When aqueous OH⁻-induced Si–Si bond cleavage in SiF₃–SiH₂CH₃, a cluster model for Si:C (with 3 extra explicit water molecules and 1 M etchant, via an associative route) is calculated with r²SCAN-D4/SMD//B3LYP-D4 (remark: this method missed its lab check), the Gibbs energy change at 25 °C on going from the separated reactants to transition state 1 (Si-O formation accompanied by 2 H transfers) is 29.2 kJ/mol, the free energy of intermediate 1 (adduct) at 25 °C with respect to the separated reactants is -58.7 kJ/mol, the Gibbs free energy ΔG at 25 °C of the second transition state, in which the Si–Si bond breaks, referenced to infinitely separated reactants is 31.3 kJ/mol, the Gibbs free energy of the second intermediate (bond cleaved, new group on the central atom) relative to the separated reactants at 25 °C is 13.3 kJ/mol, the TS3 Gibbs energy vs. free reactants (2 H transfers, 25 °C) is 13.7 kJ/mol and the Gibbs free energy of the product complex relative to the separated reactants at 25 °C is -168.9 kJ/mol.
When mercury on the aluminum site in w-aluminum nitride (charge +1, spin 1, about Cs symmetry, nucleus: N with 3 Al at 1.85 to 1.90 Å and 1 Hg at 2.11 Å, 3.52 Å from the atom with the most spin, mean of 2 alike) is calculated with DD-PBE0 on HSE06 geometries, the isotropic hyperfine parameter A_iso of ¹⁴N is 1.17 MHz, the ¹⁴N anisotropic hyperfine constant b (A∥ = a + 2b) is 3.93 MHz, the quadrupolar coupling constant CQ for nitrogen-14 is 3.02 MHz and the atomic spin population (Voronoi partitioning) is 0.175 electrons.
When migration of the chlorine interstitial in TaN (tantalum nitride) (space group P6̄m2) (in its stable configuration Cl displaces N and occupies its site, along [001], where diffusion is fastest, Cl₂ pressure of 1 bar, dilute limit assumed, compound formation neglected) is calculated with r²SCAN + harmonic transition-state theory (remark: not checked against measurements; the small cell strains the interstitial, raising its energy; the small cell strains the saddle, raising its energy; a lower path may have been missed; reaching this path from the most stable site may cost more), the common logarithm of the permeability coefficient in atoms per metre per second at 100 °C is -162.5, the common logarithm of the permeability coefficient in atoms per metre per second at 400 °C is -82.3 and the common logarithm of the permeability coefficient in atoms per metre per second at 800 °C is -45.1.
We ran HSE06 on the Cl adatom on freestanding 1L-WS₂ (2H, biaxial strain ε = +4%) (remark: such sites, shapes and spins missed their lab check) and found that its total spin moment, charge state +1 is 0.0 μ_B, its nearest-neighbour Cl–S distance in charge state +1 is 2.01 angstrom, its vertical height of Cl above the outermost atomic layer of the monolayer, charge state +1 is 1.87 angstrom, its Bader charge of the Cl atom in charge state +1 is -0.15 e, its total spin moment, charge state 0 is 1 μ_B and its nearest-neighbour Cl–S distance in charge state 0 is 2.49 angstrom.
We ran rev-vdW-DF2 on the surface reaction Si₂H₆_ad → SiH₃SiH₂_ad + H_ad on Si-terminated WSi₂(112) (tetragonal phase) in the presence of 8.0 coadsorbed Cl per nm² (simulation cell of 1.24 nm² in the surface plane) (remark: the layer has a lower arrangement that the search missed; the saddle has no imaginary mode on a rigid slab; the surface itself rearranges; may include a further rebuilding of the surface) and found that its dTS(Si-H), breaking bond is 1.80 angstrom, its q_ads(TS), net Bader charge is -0.01 e and its ZPE(TS) − ZPE(reactant state) is -0.01 eV.
We ran ωB97M-V//r²SCAN+rVV10 on the reaction TiCl3* → TiCl2* + Cl* (further dissociation; following TiCl4 → TiCl3* + Cl*; the grafted Ti is bonded to two O of the surface) on clean monoclinic ZrO₂(1̄11) (1.33 nm² slab cell) (remark: not checked against measurements) and found that its activation barrier is 0.07 eV and its energy barrier of the reverse step is 0.23 eV.
When Fe on Al's site in α-Al2O3 (space group R-3c) (charge +1, 2 unpaired electrons, no free-carrier scattering, averaged over directions) is calculated with HSE06 (partly with r²SCAN force constants) + T-matrix and Boltzmann transport (remark: the same calculation in r2SCAN missed its lab check on dopants that give free carriers; the defect's scattering is probably a little low; leaves out scattering by the defect's spin or reorientation; the change in the bonds probably reaches beyond the atoms calculated), the lattice thermal conductivity κL (300 K, 1e17 defects/cm³) is 37.3 W/m·K, the kL (300 K, defect conc. 1e18 cm⁻³) is 37.3 W/m·K, the phonon contribution to the thermal conductivity at room temperature with 1 × 10¹⁹ defects per cm³ is 36.8 W/m·K, the κL at room temperature with 1 × 10²⁰ defects/cm³ is 33.0 W/m·K and the lattice thermal conductivity at room temperature for a defect concentration of 1 × 10²¹ cm⁻³ is 20.7 W/m·K.
We ran HSE06 on a defect pair of zirconium on the silicon site and fluorine on the oxygen site in low quartz (silica) (charge 0, spin 1/2, about C1 symmetry, nucleus: Zr with 3 O at 1.92 to 1.95 Å and 1 F at 2.24 Å, part of the defect and with the most spin) (remark: hardly checked against measurements for such a metal; this charge is never the stable one; much of the isotropic part may be the PAW potential's error; the isotropic part is numerically unsure by about 3 MHz; the orbital term is left out, and may be large; the isotropic part lacks core polarization) and found that its smallest-magnitude principal value of the ⁹¹Zr hyperfine tensor is -324 MHz, its A(⁹¹Zr) principal value (middle in magnitude) is -332 MHz and its A(⁹¹Zr) principal value (largest in magnitude) is -375 MHz.
When nucleophilic cleavage of the Si–O bond in Si(OH)₃-OH by aqueous F⁻ (with 2 extra explicit water molecules and 1 M etchant, via an associative route) is calculated with ωB97M-V/SMD//B3LYP-D4 (remark: this method missed its lab check), the electronic energy ΔE of the prereaction complex referenced to the free reactants is -68.2 kJ/mol, the electronic energy of TS1 (Si–F bond formation) relative to the isolated reactants is -41.3 kJ/mol, the E_elec rel. to isolated reactants (INT, adduct) is -58.4 kJ/mol, the electronic energy of the second transition state (Si–O bond breaking with hydrogen transfer) with respect to the isolated reactants is -0.5 kJ/mol and the ΔE_elec of the product complex vs. separated reactants is -44.6 kJ/mol.
When an O atom (bonded to 4 Zn; 3.72 Å from the defect) at interstitial H (charge +1; as a hydroxyl; nearest metals Zn at 2.4 Å, Zn at 2.5 Å, Zn at 2.5 Å, Zn at 2.6 Å and Zn at 2.6 Å) in a-Ga-Zn-O (cation ratio Ga:Zn = 1:5) is calculated with r²SCAN (remark: such values missed their lab check; a learned potential made the glass), the ¹⁷O quadrupolar coupling constant C_Q is 2.10 MHz and the asymmetry parameter of the nuclear quadrupole interaction is 0.54.
We ran TASK on interstitial H near the nitrided SiO₂/4H-SiC(112̄0) interface (z = 1.4 Å into a-SiO₂ (z = 0 at interface 1), nearest bonded atoms 1 N at q = +1 and 1 Si at q = -1) (remark: one site in one model; shallow levels aren't counted; its depth differs with its charge) and found that its trap charge state in equilibrium with EF at Ev of 4H-SiC is 1 e and its most stable charge state when EF lies at the CBM of 4H-SiC is -1 e.
We ran HSE06 on a defect pair of tin at a substitutional site and aluminum at a substitutional site in diamond (carbon) (minimum-energy configuration at every charge state) and found that its lowest diagonal component of the elastic dipole tensor in its principal axes, for charge state +1 and a Fermi level at the valence band edge (positive if it swells the crystal) is 35.5 eV, its intermediate principal double-force moment of the defect (elastic dipole, positive = expansive), charge +1, Fermi level at the top of the valence band is 79.3 eV and its highest elastic dipole principal value for the defect with charge +1, Fermi level at the top of the valence band (expansion positive) is 79.3 eV.